Ti2MoWSe2S2 (P3m1), 1 + 1 superlattice | DFT-r2SCAN | electronic density of states near the Fermi level (within about 0.4 eV): 0.694 states/eV per atom
tetragonal Mn₂NiCuSb₂ (P-4m2) | DFT-PBE | net magnetic moment μ: 1.43 Bohr magnetons per atom
HfSeTe, 2D sheet, two layers, parallel, Te over Hf | PBE+D3(BJ) | unit cell dimension a: 3.806 Å | average distance from each atom to its closest neighbor: 2.735 Å | vertical distance between the top and bottom atoms: 9.934 Å | center-to-center interlayer distance: 6.561 Å
monoclinic Cd₂ZnHgS₂Se₂ (Pm), 2 + 2 superlattice | PET-OMat-S (machine-learned potential) | formation energy: -0.51 eV atom⁻¹
orthorhombic TaMo₂ (Fmmm) | LAK | electronic density of states near the Fermi level (within about 0.4 eV): 0.523 states/eV per atom
GeSnSSe (P4/mmm) | PET-OMat-S (machine-learned potential) | C44: 17.89 GPa | Γ-point frequency of the computational cell's topmost phonon branch: 138.4 1/cm | Poisson's ratio (Voigt–Reuss–Hill average): 0.289 | longitudinal acoustic velocity (polycrystalline average): 4.316 km s⁻¹ | polycrystalline transverse sound velocity: 2.352 km s⁻¹ | θ_D from the mean sound velocity: 270.4 K
monoclinic Co₂PdPtNi₄ (P2/m), 1 + 1 superlattice | DFT-PBEsol | calculated density: 11.62 g/cm3 | average distance from each atom to its closest neighbor: 2.533 Å | unit cell dimension a: 4.387 Å | lattice parameter b: 2.578 Å | c: 8.397 Å | angle between the a and c axes of the conventional cell: 100.4 degrees
InTe, 2D sheet | DFT-r2SCAN | conduction band minimum below the vacuum level: 3.73 eV